1. monoclinic MnGeSe<sub>4</sub> (C2/m, monoclinic), opposite spins on successive (010) layers: rVV10 crystal density 5.559 g/cm3, mean nearest-neighbor separation 2.518 Å
2. CaF2-type PtAl<sub>2</sub>, uniaxial ε_[111] = +2%, ε<sub>⊥</sub> = 0: BEEF-vdW D(E) averaged from about 0.2 eV below to about 0.2 eV above E<sub>F</sub> 0.406 states/eV per atom, mean carrier speed at the Fermi energy 9.812 10⁵ m/s, strain energy per atom 4.299 meV/atom, applied uniaxial stress (σ > 0 for tension) 3.636 GPa
3. orthorhombic Lu<sub>2</sub>ZnNi<sub>2</sub> (Immm, orthorhombic): HISS calculated band-gap energy 0.0 eV
4. trigonal Ni<sub>7</sub>PtSn<sub>8</sub> (P-3m1, trigonal): CHGNet 0.3.0 (machine-learned potential) mean atomic volume 18 Å³ per atom
5. orthorhombic Ta<sub>2</sub>NbWSe<sub>8</sub> (Pmm2, orthorhombic), ε<sub>biax</sub> = +1.5% in the (010) plane: LDA D(E) averaged from about 0.4 eV below to about 0.4 eV above E<sub>F</sub> 0.603 states/eV per atom
6. rhombohedral CsRb<sub>3</sub>Gd<sub>4</sub>S<sub>8</sub> (R-3m, rhombohedral): MACE-MPA-0 (machine-learned potential) ΔH<sub>f</sub> -1.9 eV per atom
7. tetragonal Ga<sub>3</sub>Al<sub>2</sub>P<sub>2</sub>Sb<sub>3</sub> (I-4m2, tetragonal), +3% [110]/[001] shear strain: B1WC calculated minimum direct band gap 0.946 eV
8. triclinic C<sub>6</sub>Cl<sub>4</sub>F<sub>8</sub>N<sub>2</sub>O<sub>6</sub> (P-1, triclinic): rVV10 calculated band-gap energy 3.1 eV